Ti3Cu4In2 [No. 164] / r2SCAN / mean ε2 over 800–2500 nm (interband only, no Drude term) 27
NiGeTe [No. 31] / r2SCAN / mean ε2 over 800–2500 nm (interband only, no Drude term) 24
MnCoSb [No. 129] / r2SCAN / mean ε2 over 800–2500 nm (interband only, no Drude term) 23
NiIrPt [P4/nmm] / r2SCAN / mean ε2 over 800–2500 nm (interband only, no Drude term) 86
Nb3B2S [No. 194] / r2SCAN / mean ε2 over 800–2500 nm (interband only, no Drude term) 33
Th2IrAs2 [No. 194] / r2SCAN / mean ε2 over 800–2500 nm (interband only, no Drude term) 19
La4Sb2AsS [No. 10] / r2SCAN+rVV10 / mean ε2 over 800–2500 nm (interband only, no Drude term) 1.8
Zr3SnB [Cmcm] / r2SCAN / mean ε2 over 800–2500 nm (interband only, no Drude term) 18
Nb4ZnGa [P4/mcc] / r2SCAN / mean ε2 over 800–2500 nm (interband only, no Drude term) 40
La3Zn2Ga [No. 123] / r2SCAN / mean ε2 over 800–2500 nm (interband only, no Drude term) 33
La2Pd2GeAs [No. 187] / r2SCAN / mean ε2 over 800–2500 nm (interband only, no Drude term) 23
FeNiPd6 [No. 123] / r2SCAN / mean ε2 over 800–2500 nm (interband only, no Drude term) 50
SnTa3Te6 [No. 193] / r2SCAN+rVV10 / mean ε2 over 800–2500 nm (interband only, no Drude term) 3.9
LaMgCu2Ge2 [P-3m1] / r2SCAN / mean ε2 over 800–2500 nm (interband only, no Drude term) 19
Ba2ZnGa7 [P-4m2] / r2SCAN / mean ε2 over 800–2500 nm (interband only, no Drude term) 30
Bi2CoPd3O8 [No. 2] / r2SCAN+U / mean ε2 over 800–2500 nm (interband only, no Drude term) 1.9